Computed values

## BaAg2S2 (space group P-3m1), (10-11) surface, ending in Ag over S, from the bulk band edges
HSE06 results
electron affinity χ: 2.78 eV